Simulation summary

At the DFT-PBEsol level, CsAgS3 [C2/c] shows an electron effective mass of 0.41 m0.

At the HISS level, InGa3TeSe3 [Cm, #8] shows an electron effective mass of 0.16 m0.

According to rVV10, an atomically thin sheet of SnGeBi4Te8 [P2/m, #10] (1L nanosheet) has an electron effective mass of 0.10 m0.

At the DFT-HSE06 level, AgAsO3 [C2/m, #12] shows an electron effective mass of 0.30 m0.

At the DFT (LDA) level, berndtite (SnS2) [P-3m1, #164] shows an electron effective mass of 0.40 m0.

According to HSEsol, an atomically thin sheet of HfZrS3Se [C2/m, #12] (2L) has an electron effective mass of 0.39 m0.

At the DFT-PBEsol level, Mg4WTe3O16 [C2, #5] shows an electron effective mass of 0.48 m0.

According to HSE06+D3, an atomically thin sheet of alpha-MgCl2 (1L nanosheet) has an electron effective mass of 0.40 m0.

At the r²SCAN+D3(BJ) level, Ga2Se3 [C2/m, #12] (remark: doubtful) shows an electron effective mass of 0.18 m0.

At the HISS level, an atomically thin sheet of BiSbSeTe2 [Cm, #8] (1L nanosheet) shows an electron effective mass of 0.11 m0.

At the HSEsol+SOC level, BaRa3Te4 [Pm-3m, #221] shows an electron effective mass of 0.36 m0.

At the HISS level, double perovskite La2ZnPtO6 (remark: doubtful) shows an electron effective mass of 1.01 m0.